DFT results

According to r²SCAN, Sr3Ga2P4 in C2/c has an E_hull of 0.0 meV atom⁻¹, a cohesive energy (E_coh) of 3.79 eV atom⁻¹ and a crystal density of 3.89 g cm⁻³. In experiments on it, the density is 3.931 g/cm³ (monoclinic, single crystal, 200 K, X-ray density).